Simulation summary

| Formula | Space group | Functional | Result |
|---|---|---|---|
| Mg2Pd4Pt2B | I4/mmm | r2SCAN meta-GGA | worst-axis resistivity scaling figure of merit ρ_0 × λ 17.5 ×10⁻¹⁶ Ω m² |
| beta-Zn₃P₂O₈ | - | r²SCAN shifted to the HSE06 gap | refractive index n for 589 nm light polarised at 7° to the c axis 1.68; refractive index at 589 nm nearly normal to the bc plane 1.69; real part of the refractive index for E ∥ b at 589 nm 1.70 |
| BaMgPdGa2 | Imm2 | r2SCAN meta-GGA | average QTAIM atomic volume of Ba 26.5 Å^3; average QTAIM atomic volume of Mg 7.8 Å^3; average QTAIM atomic volume of Pd 29.5 Å^3; average QTAIM atomic volume of Ga 25.2 Å^3 |
| Zn₂CuRh | Fm3̄m | r2SCAN meta-GGA | ε′(633 nm) -8.5; imaginary part of the relative permittivity at 633 nm 13 |